{"compound": "K2Hg3Ge2S8", "space_group": "C2", "system": "electrons", "method": "r²SCAN+SOC", "Seebeck coefficient at 300 K (doping 1e+18 per cm³) [μV/K]": -387, "Seebeck coefficient at 300 K (doping 1e+19 per cm³) [μV/K]": -198, "Seebeck coefficient at 300 K (doping 1e+20 per cm³) [μV/K]": -62}